Computed values

With LDA+U, we obtain for cubic strontium nickel tungstate (Fm3̄m, No. 225) a net spin moment of 0.2 μ_B/atom.